Computed values

Within r2SCAN, delta-chromium is found to have a phonon energy at 50% accumulation of the 77 K electrical resistivity of 26 meV.
Within r2SCAN+rVV10, NpOCl4 (space group I4/m) (at 300 K) is found to have a frequency ω at which the normalized cumulative κL of 100 nm grains reaches 50% of 62 cm⁻¹ and a frequency ω at which the normalized cumulative κL of 100 nm grains reaches 90% of 454 cm⁻¹.
Within r2SCAN+U, FeTi4(PO4)6 (space group P-1) is found to have a phonon free energy at 50 K of 93 meV atom⁻¹, a phonon free energy at 100 K of 92 meV atom⁻¹, a phonon free energy at 200 K of 85 meV atom⁻¹, a phonon free energy at 298 K of 72 meV atom⁻¹, a phonon free energy at 600 K of 2 meV atom⁻¹ and a phonon free energy at 1000 K of -143 meV atom⁻¹.
Within r2SCAN, cubic gadolinium oxide is found to have a cV(298 K) of 0.287 J/g·K.